compound & space group & method & result \\
\hline
Co4IrZr & F-43m, cubic & PBEsol & incompressibility 235 GPa \\
Ba3N3Si & R-3, rhombohedral & TASK & calculated lowest direct band-gap energy E_dir 0.641 eV \\